Compound & Space group & System & Method & Remark & Electron effective mass [m_e] \\
\hline
2H-WTe2 & - & nanosheet, 2-layer & revTPSS & doubtful & 0.45 \\
InAlO3 & Cm & - & DFT (PBEsol) & - & 0.26 \\
Cs3SnPb2Br9 & P-3m1 & - & DFT (PBE) & - & 0.20 \\
Ag3TaS2Te2 & Cmm2 & - & DFT-LDA & - & 0.98 \\
Al7Ga2P3As6 & Cm & - & DFT (PBEsol) & doubtful & 0.32 \\
Sb2S3 & C2/m & - & rev-vdW-DF2 & - & 0.24 \\
PtS2 & P-3m1 & nanosheet, layer count 1 & DFT (PBEsol) & - & 0.40 \\
LaYAl2O6 & R32 & - & DFT (PBE) & - & 1.32 \\